Computed values

Q: What does r2SCAN meta-GGA give for Sc2ZrRu (Cmcm)?
A: The formation energy is -0.33 eV/atom.